manganese iron chloride (MnFeCl4) in #12, 2D sheet, 1 layer
functional: DFT (PBE)
work function Φ: 5.34 eV

Sr-Ag-Au-Bi compound Sr2AgAuBi2 in #187, (11-20) surface plane, 7.4 Å film
functional: HSE06+D3(BJ)
remark: doubtful: the step to a band edge, which was taken from another method's bands, may not hold here
work function Φ: 4.03 eV